| crystal | symmetry | method | result | observed |
|---|---|---|---|---|
| NaTi2O3 | P-3m1, No. 164 | GGA-PBE | length of lattice vector a 3.058 Å; cell length c 7.806 Å; density 4.380 g/cm³; nearest-neighbor distance averaged over all atoms 2.150 Å; mean interatomic distance between sodium and its 6 nearest neighbouring atoms 2.392 Å | - |
| BTaO4 | I41/amd, No. 141 | GGA-PBEsol | length of lattice vector a 6.221 Å; cell length c 5.484 Å; density 8.004 g/cm³; nearest-neighbor distance averaged over all atoms 1.566 Å; mean interatomic distance between tantalum and its 8 nearest neighbouring atoms 2.069 Å | a = 6.213, c = 5.486 Å (zircon type), density = 7.86 g/cm³ (behierite) |